| crystal | space group | case | theory | remark | result |
|---|---|---|---|---|---|
| Au<sub>3</sub>Sb<sub>2</sub> | No. 72 | - | DFT-r2SCAN | - | atomic volume 22.5 Å3/atom |
| Nb3TiC2Ge2 | P3m1 | (11-20) surface, 4.7 Å film | r²SCAN+SOC | doubtful: it includes the strain energy of another functional's geometry | surface energy per unit area 2.27 J/m2 |